Calculations on a surface Ga atom (bonded to 3 O, and to 2 F of the adsorbate; 0.1 Å above the adsorbate-free surface's top heavy atom) beside reacted MoF6 (split into F4Mo (on Ga and O) and 2 × F (on Ga)) on bare β-Ga2O3(010) (coverage 0.73 per nm²) with r2SCAN+rVV10 (remark: the surface is metastable, as it has a lower form; other products may be lower) yield a shortest Ga–O bond length of 1.79 Å, a length of the longest gallium–oxygen bond of 2.26 Å, a shortest surface–adsorbate Ga–F distance of 1.87 Å and a longest surface–adsorbate Ga–F bond of 1.91 Å.